| Compound | Space group | System | Functional | Volume that one added C atom takes up [Å³] | Change of the cell's net moment with one C atom added [μB] |
|---|---|---|---|---|---|
| CdZn3Te4 | P-43m | interstitial C | r2SCAN+rVV10 | 5.3 | 0.00 |
| SnNi2 | P63/mmc, hexagonal | C interstitial | r²SCAN | 15.3 | 0.00 |
| Ni3Fe7 | C2/m, monoclinic | C interstitial | r²SCAN | 6.5 | -2.38 |
| Zn2Ba2P3 | C2/m, monoclinic | C interstitial | r2SCAN+rVV10 | 32.6 | 0.00 |
| higher manganese silicide Mn4Si7 | - | C interstitial | r²SCAN | 8.9 | 2 |
| Ir2Ge5 | C2/c | interstitial C | r²SCAN | 13.9 | 0.00 |
| Cu3Ag | P4/nmm | interstitial C | r²SCAN | 15.0 | 0.00 |
| Y3As2Te | P-3m1 | interstitial C | r2SCAN+rVV10 | 15.2 | 0.00 |